I4/mmm Ba2ZnN2(001) on P4/nmm AgLaOS(001)
functional: r2SCAN+rVV10
minimum distance across the interface d$_{min}$: 2.18 angstrom
interface dipole: -1.50 eV

AlOCl on PtO2
functional: r2SCAN+rVV10 with HSE06 band edges
remark: this method failed a lab check: barrier for holes
valence band offset E$_{v}$(PtO$_{2}$) − E$_{v}$(AlOCl): 0.617 eV

hexagonal WS$_{2}$(0001) with a cubic TaC(100) overlayer
functional: r2SCAN+rVV10
remark: this method failed a lab check: work of separation
W$_{sep}$: 0.626 J m-2

tetragonal Co$_{2}$B(101) deposited on tetragonal LaCuOSe(102)
functional: r2SCAN+rVV10 with HSE06 band edges
remark: this method failed a lab check: a barrier's change between two metals on one substrate
n-type Schottky barrier: 1.67 eV
p-type Schottky barrier: 0.958 eV

CuHfGe$_{2}$ in P4/nmm
functional: r2SCAN meta-GGA
net magnetization: 0.00 μB per atom

Fm-3m ErAs(100) on Ccce AuSn4(010)
functional: r2SCAN+rVV10
W$_{sep}$: 0.850 J m-2
minimum distance across the interface d$_{min}$: 2.48 angstrom
contact potential: -0.185 eV

γ-Sr$_{2}$GeSe$_{4}$(010)/tetragonal InGaAs$_{2}$(100) [zincblende (110)] stack
functional: r2SCAN+rVV10 with HSE06 band edges
valence band offset E$_{v}$(Sr$_{2}$GeSe$_{4}$) − E$_{v}$(InGaAs$_{2}$): -1.07 eV
conduction band offset E$_{c}$(Sr$_{2}$GeSe$_{4}$) − E$_{c}$(InGaAs$_{2}$): 1.00 eV

InOBr on MoS2
functional: r2SCAN+rVV10
adhesion energy: 12.7 meV/Å^2
interface spacing: 3.40 angstrom
interface dipole: -0.0280 eV